First-principles data

Q: What does hybrid DFT (HSE06) give for Li2Al [Cmmm, No. 65] (remark: without LO-TO splitting)?
A: The top optical phonon is 384 cm⁻¹.

Q: What does DFT (PBEsol) give for ordered LiInSe1.5Te0.5 [C2, No. 5]?
A: The bulk modulus is 31 GPa.

Q: What does DFT (PBEsol) give for Al2BiSbO8 [Cmmm, No. 65]?
A: The energy of formation is -1.99 eV per atom.

Task: estimate the DFT (r2SCAN) result for CaAl2B2O7 [R32, No. 155] (remark: without LO-TO splitting).
Answer: top optical phonon 1288 cm⁻¹

Task: estimate the PBEsol+U result for AgZnVS4 [I-4, No. 82].
Answer: mean electron mass 0.53 electron masses

Task: estimate the r2SCAN+D3(BJ) result for AlBiSe [P21/m].
Answer: calculated band gap 0.73 eV

Task: estimate the BEEF-vdW result for Ba2Nb2O7 [C2/m] (remark: doubtful).
Answer: mean electron mass 1.60 electron masses

Q: What does hybrid DFT (HSE06) give for ordered Cd0.2Hg0.4Zn0.4O [R3m, No. 160] (remark: doubtful: it includes the strain energy of another functional's geometry)?
A: The energy of formation is -0.80 eV per atom.

Q: What does SevenNet-0 (machine-learned potential) give for MgCd2ZnSO3 [Pm, No. 6]?
A: The lowest optical phonon at the zone centre (negative if imaginary) is 58.04 cm⁻¹.

Q: What does DFT (PBEsol) give for LiCaP [P-62m, No. 189]?
A: The energy of formation is -1.06 eV per atom.

Task: estimate the PET-OMat-S (machine-learned potential) result for ordered In0.2Ga0.8Sb0.4As0.6 [R3m, No. 160] (remark: without LO-TO splitting).
Answer: top optical phonon 242 cm⁻¹

Task: estimate the PET-OMat-S (machine-learned potential) result for rock-salt GaN [Fm-3m] (+1.5% biaxial strain in the (110) plane).
Answer: energy relative to the unstrained cell 6.349 meV/atom and mean in-plane stress, positive in tension 6.858 GPa

Task: estimate the rVV10 result for CrAu3 [Pm-3m].
Answer: net moment 1.13 μB per atom

Task: estimate the TASK result for BiMoN3 [Cmcm, No. 63] (-2% biaxial strain in the (001) plane).
Answer: calculated smallest direct gap 1.572 eV

Task: estimate the r2SCAN+D3(BJ) result for ZrAuCl6 [P-1, No. 2] (-2% biaxial strain in the (010) plane).
Answer: lattice constant a 5.875 Å, lattice constant b 6.504 Å, lattice constant c 6.484 Å, density 4.230 g/cm³, mean distance to the nearest neighbour 2.412 Å and shortest distance from Au to its first shell of neighbours 2.416 Å

Q: What does hybrid DFT (HSE06) give for SrCo2Ge2 [I4/mmm, No. 139]?
A: The calculated band gap is 0.00 eV.